compound & symmetry & system & theory & remark & result \\
\hline
third transition state for cleavage of the Ta–O bond in the Ta$_2$O$_5$ cluster model TaO(OH)$_2$-OTaO(OH)$_2$ by HF$_2$⁻ in aqueous solution & - & 2 further explicit waters, etchant at 1 mol/L, a path on which the metal first binds the new group; at this point: Ta-O breaks & B3LYP-D4/C-PCM & - & Ta-O bond distance (bond to the leaving group) 3.236 Å; magnitude of the imaginary wavenumber 75 cm^-1 \\
product complex of the gas-phase protolysis Ir(cod)Cp + HI → Ir(cod)I + CpH & - & singlet; cod: 1,5-cyclooctadiene & PW6B95-D3(BJ)//ωB97X-D3(BJ) & not checked against measurements & enthalpy minus the summed enthalpies of the isolated reactants, all at 298 K -47.4 kJ/mol \\
amorphous ternary oxide containing indium and gallium in a mole ratio of 1 to 2 & - & O atom (bonded to 1 In and 2 Ga at 1.83 to 2.12 Å) (the lower in coupling of 2 such), no defects, quench #8 & LAK on r2SCAN geometries & such values missed their lab check; a learned potential made the glass & ¹⁷O C_Q 5.19 MHz \\
isolated Ag(ads) at step B (triangular microfacet) of Pd(111) & - & - & GGA-PBEsol & the same calculation in r2SCAN+rVV10 missed its lab check on metal adatoms; the program warned about an electronic state & E$_{ads}$(step foot) relative to the gas-phase atom (negative = exothermic) -3.279 eV \\
cyclo[CH(SiI$_3$)CHCHCHCH] on ZrSi$_2$(021), Si-terminated, axes c < a < b & - & - & detailed balance with unit sticking on r2SCAN+rVV10//rev-vdW-DF2 & the same calculation in rev-vdW-DF2 missed its lab check on binding energies & log10 k$_{des}$(200 °C) in s⁻¹ 0.3; log10 k$_{des}$(300 °C) in s⁻¹ 3.7; log10 k$_{des}$(400 °C) in s⁻¹ 6.0 \\
fluorinated bixbyite In2O3(111), with 10.1 F per nm² & - & recoil ejection of O from the surface, kick along the outward normal to the O atom, which has 3 O-In bonds to the surface and lies 1.27 Å below the highest atom, 1.78 nm² cell at 0 K & r2SCAN molecular dynamics & not checked against measurements & outward kinetic energy of the emitted oxygen atom far from the surface, estimated for a recoil of 7.199 eV 0.16 eV; outward kinetic energy of the emitted oxygen atom far from the surface, estimated for a recoil of 9.386 eV 2.58 eV \\
adsorbed Ni(CH$_2$CHCH$_2$)$_2$ on the Ni-terminated δ-phase Ni$_2$Si(100) slab (lattice parameters b < a < c) with a preadsorbed SiCl coverage of 8.6 nm⁻² & - & periodic surface cell of 1.05 square nanometres & r2SCAN+rVV10//rev-vdW-DF2 & the same calculation in rev-vdW-DF2 missed its lab check on clean surfaces; the layer has a lower arrangement that the search missed; the clean surface was searched harder than the layer; it binds differently on the clean surface & weakening of adsorption relative to the clean surface (positive if weaker) 2.83 eV \\
molybdenum mononitride & #62 & Mg dissolved, chemical potentials bounded by the elemental phases or spontaneous vacancy formation, competing compounds not considered & PBEsol on r2SCAN geometries & not checked against measurements; the perfect host can distort, which makes this less sure; this route is in doubt & equilibrium E$_a$ for interstitial diffusion from the ground-state site, Mo-rich 10.25 eV; equilibrium E$_a$ for interstitial diffusion from the ground-state site, N-rich 11.32 eV \\
formation of PtH(CH$_3$)$_2$Br(CO)$_2$ from Pt(CH$_3$)$_2$(CO)$_2$ and HBr by gas-phase oxidative addition & - & - & PW6B95-D3(BJ)//ωB97X-D3(BJ) & the same calculation in ωB97M-V missed its lab check on activation energies & enthalpy barrier at 298 K with respect to the free reactants on the singlet potential energy surface 105.1 kJ/mol \\
3C-silicon carbide & #216 & Zn$_{\mathrm{Si}}$, μ$_{tot}$(q = +1) = 3 μB, μ$_{tot}$(q = 0) = 2 μB & r²SCAN & - & ΔQ (+1/0) 0.81 amu^½ Å; max. atomic displacement, +1/0 0.07 Å \\
sapphire (alumina) & - & C$_{\mathrm{Al}}$-Y$_{\mathrm{Al}}$ pair, charge 0, spin 1/2, about C1 symmetry, nucleus: O with 4 Al at 1.84 to 1.97 Å, 2.54 Å from the atom with the most spin & DD-PBE0 on HSE06 geometries & - & ¹⁷O Fermi contact term -6.45 MHz; ¹⁷O anisotropic hfi parameter (A∥ − a)/2 -2.84 MHz; oxygen-17 quadrupole coupling constant (QCC) 2.83 MHz; net unpaired spin inside the atomic Voronoi polyhedron 0.017 electrons \\
Si$_3$H$_8$* → SiH$_3$SiH$_2$SiH$_2$* + H* on NiSi$_2$(111), Si-terminated, 1.7 PF$_3$ nm⁻² precoverage & - & periodic surface cell of 1.15 square nanometres & optB88-vdW//rev-vdW-DF2 & the same calculation in rev-vdW-DF2 missed its lab check on clean surfaces' barriers; only an estimate, as no saddle converged & E$_{TS}$ − E$_{IS}$, with the adsorbed reactant as initial state 0.83 eV; E$_a$,app (from the gas-phase reactant) 0.06 eV \\
wurtzite GaN & P63mc & Cd on Ga's site next to In on Ga's site, charge 0, spin 1/2, about Cs symmetry, nucleus: Ga with 4 N at 1.94 to 1.95 Å, 4.36 Å from the atom with the most spin, mean of 2 alike & DD-PBE0 on HSE06 geometries & - & ⁶⁹Ga quadrupole coupling constant 2.45 MHz; net unpaired spin inside the atomic Voronoi polyhedron 0.000 electrons \\
the reaction MoH2Cp2* → MoHCp2* + H* on Mo(110) precovered with 1.7 (Cp) per nm² & - & 1.75 nm² cell & optB88-vdW//rev-vdW-DF2 & the same calculation in rev-vdW-DF2 missed its lab check on clean surfaces' barriers & E$_{TS}$(covered) − E$_{TS}$(clean), both relative to the gas phase 0.50 eV \\
the product complex of the gas-phase ligand exchange Nb(CH3O)5 + Zn(C2H5)2 → Nb(C2H5)(CH3O)4 + Zn(C2H5)(CH3O) & - & singlet & r2SCAN-D4//ωB97X-D3(BJ) & not checked against measurements & enthalpy minus the summed enthalpies of the isolated reactants, all at 298 K -63.7 kJ/mol \\
monoclinic ZrO2 & P21/c & Ga on Zr's site next to N on O's site, charge +3, at a 3-fold site of O, C1 symmetry, local vibrational mode: the highest of 2, mainly a stretch of O-N & r²SCAN & its lab check passed, but had no case like this & harmonic frequency 1245 cm^-1; harmonic wavenumber after ¹⁴N → ¹⁵N isotopic substitution at the defect N atom 1222 cm^-1; harmonic LVM frequency with one ¹⁶O located 1.30 Å from the defect N replaced by ¹⁸O 1218 cm^-1 \\
B substituting for C close to the interface of SiO$_2$ with the polar 4H-SiC surfaces & - & 1.3 Å from the SiO$_2$/4H-SiC(0001) Si-face interface (interface 1), on the 4H-SiC side & HISS & one site in one model; shallow levels aren't counted & thermodynamically stable charge state with E$_F$ at the 4H-SiC valence band maximum 0.00 e; stable charge state at the CBM of 4H-SiC -1 e \\
hafnium & #194 & vacancy-mediated chromium diffusion, on the Hf sublattice, in a pair with one Hf vacancy & r²SCAN & this method missed its lab check on differences between solutes & Q with thermal equilibrium vacancies 3.34 eV; activation energy of diffusion at a fixed vacancy concentration 0.82 eV \\
Ni in hcp Ru at the symmetric tilt grain boundary with boundary plane (10$\bar{1}$3) and rotation axis [1$\bar{2}$10] & - & Ru-site substitution at the site of greatest compression, GB area per solute 0.67 nm² & r²SCAN & this method missed its lab check & segregation energy from substitutional solution in bulk ruthenium (negative when the solute is bound) -0.44 eV \\
saddle point for the gas-phase W(OH)Cl5 + H2O → W(OH)2Cl4 + HCl protonolysis reaction & - & on the singlet surface & ωB97X-D3(BJ) & - & bond-breaking W···Cl distance 2.80 Å; Mayer bond order for the W-Cl bond being cleaved 0.49; bond-breaking H···O distance 1.31 Å; Mayer bond order for the H-O bond being cleaved 0.27; W-O distance (forming bond) 2.02 Å; BO_Mayer(W–O) of the forming bond 0.86 \\
monoclinic HfO2 & P21/c & Sc on Hf's site next to a vacancy of O, charge +2, spin 1/2, on the O site with 3 Hf at a mean 2.08 Å, about C1 symmetry, nucleus: Hf with 7 O at 2.03 to 2.23 Å, 2.19 Å from the atom with the most spin & DD-PBE0 on HSE06 geometries & - & net unpaired spin inside the atomic Voronoi polyhedron -0.009 electrons \\
Si3Ge (P-4m2) with Sb on 0.521% of the Si sites (1.9×10²⁰ cm⁻³) & - & ordered alloy, periodic array of neutral dopants, site beside 2 Si and 2 Ge, at the undoped r2SCAN lattice, site symmetry mm2, no spin-orbit coupling & r²SCAN & the same calculation in HSE06 missed its lab check; another form is close in energy, and other methods may prefer it; the sampled k-points may miss some valleys & electron effective mass from the plasma frequency (undoped host in jellium, same n) 0.451 m0; bare free-carrier plasmon energy of the impurity-free host with the same number of added electrons in jellium 0.759 eV \\
adsorbate-free Ta (110) facet & - & C atom (bonded to H, N and C, and to Ta of the surface; C-N 1.40 Å, C-C 1.43 Å, C-surface Ta 2.27 Å) of intact adsorbed pyridine, 0.81 nm⁻² coverage & RPBE ΔSCF on r2SCAN+rVV10 geometries & not checked against measurements & core-level C 1s binding-energy shift (relative to C bonded to H, N and C in gaseous pyridine, after adding the adsorbate-free surface's work function) -1.40 eV \\
gaseous Pt(O2CH) & - & name: (formato)platinum & binary-encounter-Bethe (BEB) theory on Hartree-Fock orbitals with an ωB97M-V threshold & not checked against measurements; its ionization threshold is unsure & k$_{iz}$ (Maxwellian, T$_e$ = 2 eV) 2.8e-16 m³/s; k$_{iz}$ (Maxwellian, T$_e$ = 3 eV) 2.3e-15 m³/s \\
decomposition of adsorbed Ta(CH$_3$)(NH)Cl to adsorbed Ta(CH$_3$)(NH) and adsorbed Cl on the nitrogen-terminated (10$\bar{1}$1) face of ε-TaN & - & - & rev-vdW-DF2 & this method missed its lab check; an earlier saddle may be higher & E$_{TS}$ − E$_{IS}$, with the adsorbed reactant as initial state 0.87 eV \\
low quartz (silica) & - & Zr$_{\mathrm{Si}}$-Na$_{\mathrm{i}}$ pair, charge 0, spin 1/2, about C1 symmetry, nucleus: Zr with 4 O at 1.97 to 2.06 Å, part of the defect and with the most spin & HSE & hardly checked against measurements for such a metal; this charge is never the stable one; much of the isotropic part may be the PAW potential's error; the isotropic part is numerically unsure by about 3 MHz; the orbital term is left out, and may be large; the isotropic part lacks core polarization & A(⁹¹Zr) principal value (smallest in magnitude) -143 MHz; A(⁹¹Zr) principal value (middle in magnitude) -176 MHz; zirconium-91 principal hyperfine coupling (largest in magnitude) -190 MHz \\
Mg-Ge co-doped h-BN-like AlN (25% Mg, 25% Ge of cation sites), constrained to be planar & - & fully relaxed Al$_{24}$Mg$_{12}$Ge$_{12}$N$_{48}$ supercell, one special quasi-random structure & r2SCAN+rVV10 & - & volume per cation site 20.78 Å³; axial ratio c/a 1.274 \\
W-substituted cubic SrTiO$_3$ (Pm-3m) ([W] = 2.1×10²¹ cm⁻³, 12.5% of Ti sites) & - & neutral dopants in a periodic supercell, undoped r2SCAN lattice parameters, without SOC & LAK on r2SCAN geometries & the same calculation in HSE06 missed its lab check; the Fermi level is uncertain & E$_F$ relative to the VB edge 3.010 eV \\
hexagonal La2O3 & P-3m1 & Co on La's site, net spin 3 μB at charge -1 and 2 μB at charge -2, in a metastable form at charge -2 & r²SCAN & it has rearranged away from the named sites; the host also self-traps holes; such energies were too low in their lab check & vertical emission energy for radiative capture of a hole by the defect in charge state -2 1.75 eV \\
amorphous ternary oxide containing indium and zinc in a mole ratio of 1 to 3 & - & H atom (of a hydroxyl; nearest O at 0.969 and 2.70 Å; its O has Zn at 1.97 Å (which has 4 O), Zn at 2.07 Å (4 O), In at 2.27 Å (5 O)) at interstitial H (charge +1; as a hydroxyl; nearest metals Zn at 2.4 Å, Zn at 2.5 Å, Zn at 2.7 Å, In at 2.8 Å and Zn at 3.0 Å) & HSE06 on r2SCAN geometries & such values missed their lab check, which had only other elements; a learned potential made the glass & quadrupolar coupling C_Q(²H) 0.298 MHz; asymmetry parameter of the nuclear quadrupole interaction 0.03 \\
solution-phase reaction C$_9$H$_7$NO + [Ge(OH)$_6$]²⁻ → H$_2$O + [Ge(C$_9$H$_6$NO)(OH)$_5$]²⁻ (solvent: water) & - & ligand, in any protonation state: 8-hydroxyquinolinate & r2SCAN-D4/SMD//B3LYP-D4 with no outer waters & not checked against measurements, and ωB97M-V/SMD's mean absolute error on binding constants is 9.3 log units & logarithmic equilibrium constant log K at 25 °C 0.4 \\
amorphous 1:4:1 indium-gallium-zinc oxide & - & O atom (neighbours Ga at 1.79 Å (which has 4 O), Zn at 1.93 Å (4 O), Zn at 1.95 Å (5 O)), non-defective cell, melt-quench realization 7, spectrum broadened by 1 eV, photon energies calibrated using the experimental ZnO peak & r2SCAN with half a core hole & not checked against measurements; a learned potential made the glass & O K-edge absorption cross section at the 1st of 4 peaks 1.04 Mb; O K-edge XANES peak height (absolute cross section, 2nd of 4 peaks) 1.08 Mb; oxygen K-edge X-ray absorption cross section at peak 3 of 4 0.66 Mb; O K-edge XAS intensity at the top of peak 4 of 4 (as a cross section) 0.52 Mb \\